Computed values

tetragonal Ag$_{2}$BeSnS$_{4}$ in I-42m, no. 121 | r²SCAN, static, by perturbation theory | powder d$_{eff}$ in the static limit: 9.35 pm/V | largest static nonlinear optical coefficient d for parallel polarisations: 12.77 pm/V
LiNbO3-type MgTiO3 in R3c | r²SCAN, static, by perturbation theory | powder d$_{eff}$ in the static limit: 11.45 pm/V | largest static nonlinear optical coefficient d for parallel polarisations: 22.20 pm/V
monoclinic As$_{4}$Se$_{5}$ in P2$_{1}$, no. 4 | r²SCAN, static, by perturbation theory | powder d$_{eff}$ in the static limit: 11.49 pm/V | largest static nonlinear optical coefficient d for parallel polarisations: 19.19 pm/V